amorphous InGaZnO4 (cooled at 270 K/ps), O atom (bonded to 2 In, 1 Ga and 1 Zn; 3.94 Å from the defect) at interstitial H (charge -1; as a hydroxyl; nearest metals Zn at 2.5 Å, In at 2.7 Å, Ga at 2.9 Å, In at 3.0 Å and In at 3.0 Å)
functional: HSE06 on r²SCAN geometries
remark: such values missed their lab check; a learned potential made the glass; it may ionize in a larger cell; metals trap two of the electrons, and in HSE06 such forms are almost never as stable as charge +1
quadrupole coupling C_Q of ¹⁷O: 3.16 MHz